At the r2SCAN level, Ge substituting for O (site 2 of 3) in BaNb2O6 [Pbam] (1 in 24) shows a ΔE_sub of 8.16 eV.
According to HSEsol, a (11-20)-oriented TiTa6Nb2 surface [P-3m1, no. 164] (4.6 Å film) has an electronic DOS in a window of about ±0.2 eV centered on the Fermi energy of 1.109 states/eV per atom.
At the PBEsol level, a (10-10)-oriented Ba2Pt3Zn6 surface [P-62m, no. 189] (13.5 Å film) shows an electronic DOS in a window of about ±0.2 eV centered on the Fermi energy of 0.449 states/eV per atom.
According to BLYP, a (110)-oriented PdHg surface [P213, no. 198] (11.0 Å film) has an electronic DOS in a window of about ±0.2 eV centered on the Fermi energy of 0.337 states/eV per atom.
According to PBEsol, a Bi atom occupying a Nb lattice site in C15 NbCo2 (1 in 8) has a ΔE_sub of 1.56 eV.
At the r2SCAN level, Ba3Pd3Cu [C2/m, no. 12] shows an electronic DOS in a window of about ±0.4 eV centered on the Fermi energy of 0.361 states/eV per atom.
According to r2SCAN, the (100) surface of Au3AgSn2 [Cmcm] (12.0 Å film) has an electronic DOS in a window of about ±0.2 eV centered on the Fermi energy of 0.311 states/eV per atom.
At the HSE06 level, an Ag atom occupying an Au lattice site in auricupride (AuCu3) (1 in 8) shows an electronic DOS in a window of about ±0.4 eV centered on the Fermi energy of 0.229 states/eV per atom.
According to mBEEF, a (001)-oriented Hf2Sn surface [I4/mmm, no. 139] (4.8 Å film) has an E_vac − EF of 3.50 eV.
At the PBEsol level, In substituting for Ir in Sc2IrAg [P4/mmm] (1 in 8) shows a ΔE_sub of 0.85 eV.
At the r2SCAN+rVV10 level, In4Ga4S3Se5 [P3m1, no. 156] shows a computed largest gap near EF of 1.046 eV and a computed occupied-unoccupied gap of 1.046 eV.
At the PBEsol level, Ag2Cd3HgAl2S8 [Pm, no. 6] shows a formation enthalpy of -0.58 eV per atom.
At the HSE06 level, a neutral Mg vacancy in Mg2NiAl3 [P63/mmc] (36-atom cell, from the pure elements) (remark: doubtful: it includes the strain energy of another functional's geometry) shows an E_f of 1.39 eV.
According to HSE06, a Ni atom occupying a Cu lattice site in LaCuZnGa2 [I-4m2, no. 119] (1 in 5) has a ΔE_sub of -0.02 eV.
At the optPBE-vdW level, Ag2ZnIn2S5 [Cm, no. 8] (remark: doubtful: the gap is so narrow that the bands may be inverted) shows a reciprocal of the direction-averaged inverse hole effective mass of 0.738 m_0.
According to PBEsol, Ba2Au3 [Cmcm, no. 63] has an electronic DOS in a window of about ±0.4 eV centered on the Fermi energy of 0.501 states/eV per atom.
According to PBEsol, K2In2IBr5 [P1, no. 1] has a formation enthalpy of -1.24 eV per atom.
At the r2SCAN level, a (100)-oriented BaGa2Al4 surface [Cmmm, no. 65] (9.0 Å film) shows a mean nearest-neighbour (NN) spacing of 2.719 angstrom, a vertical distance between the film's topmost and bottommost nuclei of 7.041 angstrom and a minimum atomic pair distance r_min of 2.502 angstrom.
According to TASK, copper aluminate spinel has an electronic DOS in a window of about ±0.4 eV centered on the Fermi energy of 0.430 states/eV per atom, a spin polarization near the Fermi level of -98.09 % and a maximum site-projected spin moment of 0.677 μB.
According to PBEsol, Pb substituting for Sn in Nb6IrSn [Pm-3] (1 in 4) has an electronic DOS in a window of about ±0.4 eV centered on the Fermi energy of 1.039 states/eV per atom.
At the MACE-MPA-0 (machine-learned potential) level, a Ta atom occupying a Ti lattice site in MgTiPd [P4/nmm, no. 129] (1 in 8) (remark: doubtful: it relaxed to a cell whose proportions differ from the given one's by over 8%) shows a ΔE_sub of 0.38 eV.
According to PBEsol, a (100)-oriented Au2Ag surface [Pnma, no. 62] (8.7 Å film) has a computed band-gap energy of 0.00 eV.
At the r2SCAN level, a Si atom occupying a Zn lattice site in wolframite-type zinc molybdate (1 in 4) (remark: doubtful) shows a net spin magnetic moment per cell of 2 μB.
According to PBEsol, a (001)-cut slab of Y5Ir2 (about 7 Å thick, with Cu for the outermost Ir) has a mean nearest-neighbour (NN) spacing of 2.725 angstrom, a separation of the outermost nuclei along the surface normal of 5.661 angstrom and a nearest-neighbour distance from a substitution site to the rest of the slab of 2.737 angstrom.